bare a-Al2O3, surface O atom (bonded to 3 Al; 3.2 Å below the adsorbate-free surface's top heavy atom) beside reacted MeOH (split into CH3O (on Al) and H (on O)), surface coverage 0.90 nm⁻²; r2SCAN+rVV10 (remark: one small patch, and a learned potential made the glass; other products may be lower); shortest O-Al bond distance: 1.80 Å; largest bonded O–Al distance: 1.96 Å